Within HSE12, BeCdSe2 [Cm, no. 8] (at 1 GPa) is found to have a calculated band gap of 2.82 eV. Within r2SCAN, YIn3Cu4O8 [R-3m, no. 166] is found to have an ω_max(Γ) of the simulation cell of 670.9 cm-1 and a ΔH_mix relative to YCuO2 (R-3m) and InCuO2 (R-3m) of 19.77 meV atom⁻¹. CuInSiS4 [I-4] was studied in r2SCAN, where its static ε_r equals 9.0. Within HSE06, KGaS3 [Cmc2_1, no. 36] is found to have a calculated E_g^dir of 1.745 eV. Within rVV10, Zr3SeTe5 [P3m1, no. 156] ((0001) plane strained biaxially by +0.8%) is found to have a DOS near E_F (about ±0.2 eV) of 0.291 states/eV per atom, an E(ε) − E(0) of 0.873 meV atom⁻¹ and an average in-plane normal stress (+ tensile, − compressive) of 0.668 GPa. RbNiAsF6 [P3, no. 143] was studied in PBEsol, where its average volume per atom equals 17.0 A^3/atom. Within r2SCAN+rVV10, TiRh2Ge2 [I4/mmm, no. 139] ((001) plane strained biaxially by +1%) is found to have a DOS near E_F (about ±0.2 eV) of 0.567 states/eV per atom. Within LDA, KTaO3 [Pm-3m] (+0.5% uniaxial strain along [110]) is found to have a calculated band gap of 1.98 eV. Experiment gives KTaO3 (Pm-3m) a band gap of 3.5 eV (n-type). Y4Cu2LiAgC2 [I4/mmm, no. 139] was studied in PBEsol, where its ΔE_f equals -0.15 eV per atom. Rb5CuSb2 [R-3m] was studied in PBEsol, where its CBM effective mass equals 0.18 mₑ. Within PBEsol, LuCu2 [Fd-3m, no. 227] is found to have a min. optical phonon freq. at Γ (imag. as negative) of 100.9 cm-1. Ga2B2N2SbAs [Cm, no. 8] was studied in r2SCAN+SOC, where its average volume per atom equals 13.9 A^3/atom.